Calculated properties

- Cu deposited on Cu(111) by thermal ALD, precursor Cu(hfac)(cod), co-reactant (CH<sub>3</sub>)<sub>3</sub>CNH<sub>2</sub>, doses: 10 Pa for 2 s then 100 Pa for 10 s, with 5 s purges, cod: 1,5-cyclooctadiene, hfac: hexafluoroacetylacetonate: a mean-field microkinetic model on optB88-vdW//rev-vdW-DF2 (worse than guessing on published processes) (remark: this model missed its lab check; the precursor already loosens a ligand as it lands; the model has no sink for the precursor's carbon, so any that stays limits growth; no growth of Cu; that may be false, as this functional puts deposition too far uphill) net Cu atom uptake per ALD cycle at 100 °C 0.052 atoms/nm²